Simulation summary

According to LAK on r2SCAN geometries, heavily magnesium-doped GaP (F-43m, 1.5×10²¹ dopant atoms/cm³ on 6.25% of the gallium sites) (periodic charge-neutral doping, pristine r2SCAN lattice constants, SOC not included) (remark: the same calculation in HSE06 missed its lab check) has a m$_{opt}$ (pristine host, rigid-band model, equal hole density) of 0.510 m_0 and a ħω_p (unscreened, undoped host in the RBA, equal hole density) of 2.04 eV.